We ran rVV10 on a neutral Te vacancy (site 1 of 4) in Sn2Ge3SeTe4 (space group Cm) (30-atom cell, from the pure elements) and found that its energy of formation is 2.5 eV.
When ordered Zn0.5Cd0.5Sn0.5Ge0.5As2 (space group P1) is calculated with vdW-DF-cx, the calculated energy band gap is 0.0 eV.